We ran PBEsol on r²SCAN geometries on an added Rh atom in a-Sc2O3 (charge +1, mean over cells) (remark: not checked against measurements; a learned potential made the glass; the glass settles at the lowest site, which raises the barrier) and found that its barrier to migrate 10 Å from its lowest site is 2.59 eV. We ran DFT-r2SCAN on an added Ni atom in a-La2Si2O7 (charge 0, mean over cells) (remark: not checked against measurements; a learned potential made the glass) and found that its barrier to migrate 10 Å from its lowest site is 1.82 eV. When an extra K atom in amorphous CaMgSi2O6 (charge 0, mean over cells) is calculated with DD-PBE0 on r²SCAN geometries (remark: not checked against measurements; a learned potential made the glass; charge or spin leaves the guest in some cells; an electronic state is unsure; a lower path may be missing), the barrier to migrate 10 Å from its lowest site is 2.04 eV. When an added Ca atom in a-Si2N2O (charge 0, mean over cells) is calculated with DFT-r2SCAN (remark: not checked against measurements; a learned potential made the glass; the guest binds to a flaw of the glass in some cells; a lower path may be missing; the glass settles at the lowest site, which raises the barrier), the barrier to migrate 10 Å from its lowest site is 3.57 eV. We ran HSE06 on r²SCAN geometries on an added Ni atom in a-La2O3 (charge +2, mean over cells) (remark: not checked against measurements; a learned potential made the glass; an electronic state is unsure; may be too low, as a lower state was found) and found that its barrier to migrate 10 Å from its lowest site is 2.87 eV. When an extra Mo atom in densified amorphous SiO2 (charge +1, mean over cells) is calculated with DFT-r2SCAN (remark: not checked against measurements; the glass is a bond-switching model; an electronic state is unsure), the barrier to migrate 10 Å from its lowest site is 1.34 eV. We ran DD-PBE0 on r²SCAN geometries on gallium interstitial in amorphous SiBCN with 8% hydrogen (charge +1, mean over cells) (remark: not checked against measurements; the glass is a bond-switching model; the guest binds to a flaw of the glass in some cells) and found that its barrier to migrate 10 Å from its lowest site is 1.91 eV. We ran DD-PBE0 on r²SCAN geometries on an added La atom in a-SnO2 (charge +3, mean over cells) (remark: not checked against measurements; a learned potential made the glass) and found that its barrier to migrate 10 Å from its lowest site is 4.94 eV. We ran DFT-r2SCAN on an added Ti atom in a-Si4O5N2 (charge +1, mean over cells) (remark: not checked against measurements; a learned potential made the glass; an electronic state is unsure; a saddle is unconfirmed) and found that its barrier to migrate 10 Å from its lowest site is 2.58 eV. We ran DFT-r2SCAN on an added Ru atom in a-La2Hf2O7 (charge 0, mean over cells) (remark: not checked against measurements; a learned potential made the glass) and found that its barrier to migrate 10 Å from its lowest site is 2.46 eV.